We ran r2SCAN+SOC on Zn2(OH)3Cl (#62) and found that its magnitude of the valence-band spin splitting is 0.00 meV, its k-linear spin-splitting coefficient of the valence band is 0.00 eV Å, its magnitude of the conduction-band spin splitting is 0.00 meV and its spin-splitting coefficient α for conduction electrons is 0.00 eV Å.